First-principles data

* Hf$_{0.5}$Zr$_{0.5}$O$_{2}$:Ti (6.25 cat%) in the monoclinic P21/c phase, epitaxial constraint: polar phase (001), biaxial strain +2%, orientation of lowest energy for this phase, 1 SQS, Hf$_{15}$Zr$_{15}$Ti$_{2}$O$_{64}$: HSE06 on r²SCAN+rVV10 geometries (remark: not checked against measurements) highest occupied level relative to that of the polar Pca2_1 film, aligned at the anions 0.09 eV, E$_{CBM}$ − E$_{CBM}$(polar Pca21 film), aligned at the anions 0.00 eV